First-principles data

- bare Mo(110), reaction MoO2(acac)2 → MoO(acac)2* + O* (MoO2(acac)2 = bis(acetylacetonato)dioxomolybdenum) at a full inhibitor layer of butanethiol (bound by BuSH → C4H9S* + ½ H2; 5.9 per nm²), less one molecule per cell,, 1.54 nm² cell, gas at 10 Pa: transition-state theory on optB88-vdW//r²SCAN+rVV10 (remark: not checked against measurements; from a constrained structure, not a true saddle; the inhibitors move aside, over an unknown barrier; the top may be a constrained point on the way into the layer; with estimated vibrations) log10 of the rate constant of the reaction from the adsorbed state in s⁻¹ (250 °C) -12.6
- amorphous SiO2 surface bearing 4.1 OH groups per nm², reaction [CH3O3S]* + Hf(NMe2)4 → NMe2* + [CH3O3S]Hf(NMe2)3 (Hf(NMe2)4 = tetrakis(dimethylamido)hafnium) at a full inhibitor layer of methanesulfonic acid (bound by MeSO3H + OH* → CH3SO3* + H2O; 3.4 per nm²), less one molecule per cell,, 1.45 nm² surface unit cell: HSE06-D3(BJ)//r²SCAN+rVV10 (remark: not checked against measurements; one patch of a glass that a learned potential made; the separated products may be too high; the slab has a lower form) reaction energy (from the separated reactants to the separated products) -0.64 eV
- bare 4H-SiC(11-20), recoil ejection of C from the surface, T = 0 K, cell area A = 1.07 nm², E_recoil = 10.97 eV, outward and ⊥ surface, outermost C bound to 3 substrate Si atoms, single trajectory: r²SCAN molecular dynamics kinetic energy of the C along the normal (at 55.41 fs) 0.48 eV
- polar dissociation of an isolated CH3CF2CH3 molecule to CH3CF2⁺ and CH3⁻ by electron impact, parent molecule: 2,2-difluoropropane: PBE0-D3(BJ)//ωB97X-D3(BJ) (remark: not checked against measurements) thermochemical threshold energy at 0 K 11.74 eV